Simulation summary

When the gas-phase dissociative electron attachment e⁻ + Ir(acac)(CO) → Ir(acac)⁻ + CO (acac: acetylacetonato) is calculated with B2GP-PLYP-D3(BJ)//ωB97X-D3(BJ) (remark: not checked against measurements; a ground state's spin is unsure), the thermodynamic threshold energy at 0 K is 2.62 eV.